α-cristobalite SiO2 (101) with silanol number αOH = 4.9 nm⁻² (single silanols), O atom (bonded to C and Ti; one of 4 alike) of intact adsorbed Ti(OEt)4, coverage 0.61 per nm²
functional: r2SCAN+rVV10
O–C bond length: 1.41 Å
O–Ti bond length: 1.79 Å
z − z(top heavy atom of the adsorbate-free surface): 2.8 Å